Calculated properties

formula	symmetry	case	functional	remark	result
monoclinic ZrO2	P2_1/c, No. 14	complex of O-site N and Zr-site Ge, charge 0, spin 1/2, on the O site with 3 Zr at a mean 2.09 Å, about C1 symmetry, nucleus: O with 1 Ge at 1.86 Å and 2 Zr at 2.07 to 2.18 Å, 2.73 Å from the atom with the most spin	DD-PBE0 on HSE06 geometries	this charge is never the stable one	Fermi contact hyperfine coupling a_iso of ¹⁷O -5.65 MHz; ¹⁷O dipolar hyperfine coupling T (A∥ = a_iso + 2T) -3.17 MHz; ¹⁷O CQ -3.98 MHz; Voronoi spin population of the atom 0.016 electrons
α-Al2O3	R-3c, No. 167	Al-site vanadium, charge 0, spin 1, about C3 symmetry, nucleus: O with 4 Al at 1.85 to 1.97 Å, 3.89 Å from the atom with the most spin, mean of 3 alike	r2SCAN on HSE06 geometries	in a test radical the isotropic part was over 25% off the all-electron value	Fermi contact hyperfine coupling a_iso of ¹⁷O -0.47 MHz; ¹⁷O dipolar hyperfine coupling T (A∥ = a_iso + 2T) -0.21 MHz
monoclinic HfO2	P2_1/c, No. 14	complex of Hf-site W and O-site C, charge -2, spin 1, on the O site with 4 Hf at a mean 2.20 Å, about C1 symmetry, nucleus: O with 3 Hf at 2.10 to 2.23 Å and 1 W at 2.17 Å, 2.17 Å from the atom with the most spin	PBEsol on HSE06 geometries	-	Fermi contact hyperfine coupling a_iso of ¹⁷O -1.19 MHz; ¹⁷O dipolar hyperfine coupling T (A∥ = a_iso + 2T) -2.20 MHz; ¹⁷O CQ -1.89 MHz; Voronoi spin population of the atom 0.056 electrons
HfZrO4	Pc	W on Hf's site next to a vacancy of Zr, polar orthorhombic phase, Hf and Zr in alternate (001) planes, charge -3, spin 1/2, about C1 symmetry, nucleus: O with 1 W at 1.94 Å, 1 Zr at 2.21 Å and 1 Hf at 2.24 Å, 1.94 Å from the atom with the most spin	r2SCAN on HSE06 geometries	in a test radical the isotropic part was over 25% off the all-electron value	Fermi contact hyperfine coupling a_iso of ¹⁷O -5.65 MHz; ¹⁷O dipolar hyperfine coupling T (A∥ = a_iso + 2T) -8.66 MHz
MgO	Fm-3m, No. 225	Mg-site Sc, charge 0, spin 1/2, about D4h symmetry, nucleus: O with 6 Mg at 2.10 to 2.11 Å, 3.64 Å from the atom with the most spin, mean of 8 alike	r2SCAN on HSE06 geometries	a mean over unlike nuclei or directions; another electronic state than HSE06's; not a gapped ground state in this method; in a test radical the isotropic part was over 25% off the all-electron value	Fermi contact hyperfine coupling a_iso of ¹⁷O -7.84 MHz; ¹⁷O dipolar hyperfine coupling T (A∥ = a_iso + 2T) -0.19 MHz
α-quartz SiO2	P3_221, No. 154	complex of Si-site Mg and Si-site Ge, charge -1, spin 1/2, about C1 symmetry, nucleus: O with 2 Si at 1.61 to 1.63 Å, 5.01 Å from the atom with the most spin	DD-PBE0 on HSE06 geometries	HSE06, which gave the structure, may spread the hole too far	Fermi contact hyperfine coupling a_iso of ¹⁷O -0.78 MHz; ¹⁷O dipolar hyperfine coupling T (A∥ = a_iso + 2T) -2.96 MHz; ¹⁷O CQ -5.56 MHz; Voronoi spin population of the atom 0.014 electrons
cubic Y2O3	Ia-3	N on O's site next to a vacancy of Y, charge -3, spin 1/2, on the Y site with 6 O at a mean 2.28 Å, about C1 symmetry, nucleus: O with 4 Y at 2.27 to 2.29 Å, 3.15 Å from the atom with the most spin	DD-PBE0 on HSE06 geometries	-	Fermi contact hyperfine coupling a_iso of ¹⁷O -1.70 MHz; ¹⁷O dipolar hyperfine coupling T (A∥ = a_iso + 2T) -1.13 MHz; ¹⁷O CQ -0.87 MHz; Voronoi spin population of the atom 0.005 electrons
β-Ga2O3	C2/m	Ca on Ga's site next to interstitial Ga, charge +1, spin 1/2, on the Ga site with 6 O at a mean 2.00 Å, about C1 symmetry, nucleus: O with 3 Ga at 1.82 to 1.84 Å, 1.82 Å from the atom with the most spin	PBEsol on HSE06 geometries	this charge is never the stable one	Fermi contact hyperfine coupling a_iso of ¹⁷O -77.7 MHz; ¹⁷O dipolar hyperfine coupling T (A∥ = a_iso + 2T) -6.61 MHz; ¹⁷O CQ 6.16 MHz; Voronoi spin population of the atom 0.051 electrons
argutite (GeO2)	-	Ge-site Ru, charge +1, spin 3/2, about D2h symmetry, nucleus: O with 3 Ge at 1.88 to 1.91 Å, 3.45 Å from the atom with the most spin, mean of 4 alike	DD-PBE0 on HSE06 geometries	-	Fermi contact hyperfine coupling a_iso of ¹⁷O -2.49 MHz; ¹⁷O dipolar hyperfine coupling T (A∥ = a_iso + 2T) -0.62 MHz; ¹⁷O CQ 8.15 MHz; Voronoi spin population of the atom 0.012 electrons